r2SCAN+rVV10 gives the etch step (*O)3SiF + HCl(g) → (*O)2SiClF + *OH (HCl breaking the Si-O back bond) on amorphous SiO₂ with a surface concentration of 1.4 free –OH sites/nm² (reacting Si: initial d(Si-F) = 1.58 Å, d(Si-O) = 1.63, 1.63, 1.65 Å, 1.65 Å bond broken, 1.45 nm² supercell) (remark: one patch of a glass that a learned potential made; one site of one small amorphous model; the surface is metastable, as it has a lower form) an energy of the highest occupied state of the initial slab, referenced to vacuum of -8.04 eV and an energy of the lowest unoccupied state of the initial slab, referenced to vacuum of -2.21 eV.
r2SCAN+rVV10 predicts that the etch step (*Si)SiHCl2 + HF(g) + H2O(g) → *SiH + H2O(g) + SiHCl2F(g) (HF breaking the last Si-Si back bond, with H2O as the proton's relay) on H-terminated Si(111) (one H per surface Si atom) (simulation cell of 1.15 nm²) (remark: its k-points omit Γ, so the gap may be too wide) has an energy of the highest occupied state of the initial slab, referenced to vacuum of -5.32 eV, an energy of the lowest unoccupied state of the initial slab, referenced to vacuum of -3.88 eV and a highest occupied energy level of the slab relative to vacuum after the reaction step and removal of any gaseous product of -5.05 eV.